DFT results

1. clean (110) surface of tungsten, tetrakis(ethylmethylamido)hafnium adsorbed on a full inhibitor layer of (dimethylamino)trimethylsilane (bound by SiMe3(NMe2) → SiC5H14N* + ½ H2; 2.0 per nm²), less one molecule per cell,, slab cell with a surface area of 1.48 nm²: optB88-vdW//r2SCAN+rVV10 (remark: not checked against measurements) molecular adsorption energy, E(surface + molecule) − E(surface) − E(molecule) -1.88 eV
2. amorphous SiO2 with 4.1 OH per nm², (1-ethyl-1,4-cyclohexadiene)(ethylbenzene)ruthenium adsorbed on a full inhibitor layer of (dimethylamino)trimethylsilane (bound by SiMe3(NMe2) + H* → SiC3H9* + C2H7N; 2.8 per nm²), 1.45 nm² cell: HSE06-D3(BJ)//r2SCAN+rVV10 (remark: not checked against measurements; crowded by its periodic images; one patch of a glass that a learned potential made; the slab has a lower form) molecular adsorption energy, E(surface + molecule) − E(surface) − E(molecule) -0.71 eV